Computed values

## ferroelectric orthorhombic hafnium oxide, C dopant on an O site (C(O)), charge -1, spin 1/2, on the O site with 4 Hf at a mean 2.18 Å, about C1 symmetry, nucleus: Hf with 6 O at 2.05 to 2.26 Å and 1 C at 2.13 Å, 2.13 Å from the atom with the most spin
r2SCAN on HSE06 geometries results
remark: the electron may be partly the host's own
spin-up minus spin-down electron count in the atom's Voronoi cell: 0.002 electrons

## Y-doped polar orthorhombic (Pca2_1) HfO2 with Y on 6.25% of cation sites, compensating vacancies on 1.56% and uncompensated vacancies on 1.56% of the O sites, stress-free, one quasi-random Hf30Y2O62 cell, single domain, axis 1 the long one and 3 along the polarization as counted from fluorite
HSE06 hybrid DFT results
remark: not checked against measurements
second-order elastic constant C11: 356 GPa
second-order elastic constant C22: 395 GPa
second-order elastic constant C33: 392 GPa
second-order elastic constant C23: 129 GPa
second-order elastic constant C13: 106 GPa
second-order elastic constant C12: 140 GPa

## second transition state in the aqueous cleavage of the Si-N bond of Si(NH2)2(OH)-NHSiH3 (a cluster model of silicon nitride) by water (helped by ethylenediamine), 3 further explicit waters, etchant at 1 mol/L, associative path; at this point: H transfer
B3LYP-D4/C-PCM results
length of the Si–N bond to the leaving group: 1.751 Å
absolute value of the imaginary frequency: 1015 cm^-1

## wurtzite-structure Al0.75Sc0.25N containing 2.08 at.% calcium and 2.08 at.% silicon relative to total cations, stress-free, one quasi-random Al34Sc12SiCaN48 cell, single domain
r2SCAN meta-GGA results
remark: the same calculation in r2SCAN+rVV10 missed its lab check
piezoelectric coefficient d33: 13.1 pm/V
piezoelectric coefficient d31: -5.0 pm/V
piezoelectric coefficient d15: -2.9 pm/V
effective thin-film piezoelectric constant d33,f, clamped in plane, along c: 8.22 pm/V

## 4H-silicon carbide, As–O defect pair (As(Si)–O(i)), 4H polytype, charge 0, spin 1/2, on the quasi-cubic site of Si, about C1 symmetry, nucleus: As with 4 C at 1.89 to 1.92 Å, part of the defect, 3.66 Å from the atom with the most spin
r2SCAN on HSE06 geometries results
remark: this charge is never the stable one; probably depends on the cell's size
C_Q(⁷⁵As): -28.0 MHz
spin-up minus spin-down electron count in the atom's Voronoi cell: 0.008 electrons

## *(CH3)3CNH → *(CH3)3CN + *H over Mo(110)
optB88-vdW//rev-vdW-DF2 results
remark: not checked against measurements
reaction energy E_rxn, non-interacting separate adsorbates: -1.13 eV

## symmetric tilt boundary on the (11-23) plane of hcp hafnium, rotation axis [1-100]
LAK + Landauer transport results
remark: the same calculation in r2SCAN missed its lab check
specific resistance: 4.04 fΩ m²
mean reflection coefficient for electrons: 68.2 %
Landauer conductance divided by cross-sectional area: 0.1687 ×10¹⁵ S/m²

## amorphous In-Zn mixed oxide with a molar In-to-Zn ratio of 1:3, Zn atom (bonded to 4 O; 3.89 Å from the defect) at an O vacancy holding two H (charge +2; as one H on metal and a hydroxyl; the missing O was bonded to 2 In and 2 Zn; nearest metals Zn at 1.8 Å, Zn at 2.3 Å, In at 2.5 Å, In at 2.6 Å and Zn at 2.8 Å)
LAK on r2SCAN geometries results
remark: such values missed their lab check; a learned potential made the glass
⁶⁷Zn C_Q: 16.7 MHz

## F on O's site in amorphous In-Ga-Zn oxide (In:Ga:Zn = 2:1:2), at an O site originally bonded to Ga at 1.78 Å, Ga at 1.91 Å, In at 2.15 Å
HSE06 hybrid DFT results
remark: a learned potential made the glass; not checked against measurements; one site in one model
E_c − ε(+1/-1): -1.19 eV

## gas-phase ion-pair dissociation e⁻ + RuH2F → RuHF⁺ + H⁻ + e⁻
CCSD(T)//ωB97X-D3(BJ) results
remark: not checked against measurements; a species has a lower, rearranged form
thermodynamic threshold (T = 0 K): 10.55 eV

## Ruddlesden-Popper Sr2HfO4, (001) film at 0% biaxial strain, space group P42/ncm, the ideal Ruddlesden-Popper cell's axes a ≤ b, single domain at 0 K and fixed strain
DFT-LDA results
remark: not checked against measurements
secant permittivity along the film normal between ±1 MV/cm: 14.1
P_ind normal to the film (E = 1 MV/cm): 1.16 μC/cm²
energy density ∫E dP on charging to 1 MV/cm along the surface normal: 0.58 J/cm³

## gaseous HfI2, name: hafnium diiodide
ωB97M-V//ωB97X-D3(BJ) results
remark: not checked against measurements; spin-contaminated
ionisation energy (vertical): 7.87 eV
adiabatic ionization energy: 7.43 eV
EA_ad: 1.47 eV

## Ta2Si (I4/mcm), jump of one host Ta atom into a neighboring Ta vacancy, 3.23 Å jump with fractional vector 0, -0.33, 0.5
RPBE results
remark: not checked against measurements
activation barrier for the jump: 4.34 eV

## GaMe3 adsorbed on α-cristobalite SiO2(101) with 2.4 OSiMe3 and 2.4 OH per nm², coverage 0.61 per nm², intact
r2SCAN+rVV10 results
remark: distant slab atoms move, so it may depend on the cell's size; one of several forms of this termination
Bader charge on the adsorbate (net, positive for electron loss): -0.01 e
adsorption-induced change in vacuum level, ΔE_vac: 0.25 eV

## bare TiN(100), C atom (bonded to 2 H and 2 C; one of 2 alike) of intact adsorbed (benzene)(1,3-cyclohexadiene)ruthenium, coverage 0.86 per nm²
r2SCAN ΔSCF on r2SCAN+rVV10 geometries results
remark: not checked against measurements; partly dissociated, with a bond stretched by over 18%
initial-state part of the C 1s shift (relative to C bonded to 2 H and 2 C in gaseous Ru(C6H6)(chd), after adding the adsorbate-free surface's work function): 0.18 eV

## solid Zr(C11H19O4)2(OtBu)2 (C11H19O4 has SMILES CC(C)(C)OC(=O)C=C([O-])OC(C)(C)C), molecular crystal, space group P-1, 4 formula units per primitive cell, an ordered model of a disordered crystal
rev-vdW-DF2 results
remark: this method missed its lab check on differences between like compounds; this functional's sublimation energies depend on the pseudopotentials
sublimation energy excluding zero-point and thermal contributions: 158.5 kJ mol⁻¹
sublimation enthalpy at 298 K, estimated as the static lattice energy magnitude minus 2RT: 153.5 kJ mol⁻¹
negative of the intermolecular contribution to the lattice energy (−U_inter): 166.4 kJ mol⁻¹
energy change on relaxing an isolated molecule from its crystal geometry: -7.9 kJ mol⁻¹

## the gas-phase reaction SiMe3(OEt) → SiMe3 + OEt
r2SCAN-D4//PBE0-D3(BJ) results
remark: not checked against measurements
BDE at 298 K: 455.8 kJ mol⁻¹

## gaseous tris(dimethylamino)silane (SiH(NMe2)3), C atom (bonded to 3 H and N; one of 6 alike), isolated molecule
HSE06 ΔSCF on r2SCAN+rVV10 geometries results
vacuum-referenced C 1s core-level binding energy calibrated against one experimental peak: 291.12 eV
XPS chemical shift of C 1s vs. C bonded to 4 H in CH4(g): 0.28 eV

## rock-salt tantalum carbide (Fm-3m), Sb dopant on a Ta site (Sb(Ta))
DFT (PBEsol) results
remark: not checked against measurements
relaxation volume ΔV_rel: 5.2 Å3
formation energy sensitivity to equibiaxial tensile strain in the (001) plane, ∂E_form/∂ε: -185 meV/%
dE_f/dε (uniaxial stress ∥ [100], tensile ε > 0): -79 meV/%

## a-InGaZnO4 cooled at a rate of 3 × 10¹² K/s, O atom (bonded to 1 In and 2 Ga; 3.21 Å from the defect) at interstitial H (charge -1; as H on metal; nearest metals In at 1.9 Å, Zn at 1.9 Å, Zn at 2.5 Å, In at 3.2 Å and In at 3.3 Å)
LAK on r2SCAN geometries results
remark: such values missed their lab check; a learned potential made the glass; usually not the lowest form at this charge; includes a lasting rearrangement of the glass
NQCC C_Q for ¹⁷O: 1.96 MHz

## Al-terminated θ-CuAl2(110) / 7 atomic planes of N-terminated rock-salt TiN(111) / Al-terminated θ-CuAl2(110) junction, listed from the bottom up, matched at 7:19:7 surface cells, strained by up to 1.8%, each crystal's close-packed rows turned from the last one's by 10° then 10°
r2SCAN meta-GGA results
remark: an idealized interface; a layer is distorted or partly rebuilt; a lower structure may exist
TiN/CuAl2 interfacial spacing (CuAl2 on top): 1.04 Å
nearest-neighbour N–Al spacing (minimum) between the TiN and the overlying CuAl2: 1.87 Å
nearest-neighbour N–Cu spacing (minimum) between the TiN and the overlying CuAl2: 2.01 Å
nearest-neighbour Ti–Al spacing (minimum) between the TiN and the overlying CuAl2: 2.77 Å
nearest-neighbour Ti–Cu spacing (minimum) between the TiN and the overlying CuAl2: 2.86 Å

## gas-phase reaction Co(MeCp)(chd) → Co(MeCp) + chd, chd: 1,3-cyclohexadiene
a collision-limit estimate on r2SCAN-D4//PBE0-D3(BJ) results
remark: not checked against measurements
log10(k∞,max/s⁻¹) at 200 °C: -14.6
log10(k∞,max/s⁻¹) at 300 °C: -8.4
log10(k∞,max/s⁻¹) at 400 °C: -4.1

## polar orthorhombic (Pca21) Hf0.5Zr0.5O2 with Y on 6.25% of the cation sites and compensating vacancies on 1.56% of the O sites, (001) film at +2% biaxial strain, one quasi-random Hf15Zr15Y2O63 cell, uniform polarization reversal through the tetragonal structure
DFT (PBEsol) results
remark: not checked against measurements; the tetragonal structure is no minimum here, so the path may pass by others
E_reversed − E_initial (dopants fixed in place): 13.4 meV per formula unit
spontaneous polarization P_s (half the switched charge along c): 42.7 μC/cm²

## monoclinic P21/c HfO2 with 3.12% cation-site Mg doping and 1.56% of O sites vacant for charge compensation, clamped to the polar phase's (001) plane at 0% biaxial strain, in its own lowest orientation, one quasi-random Hf31MgO63 cell
r2SCAN+rVV10 results
remark: not checked against measurements
energy above the polar Pca2_1 film: -38.9 meV per formula unit